Calculated properties

LuMg6Ca [P-6m2] by r2SCAN => bulk modulus 38 GPa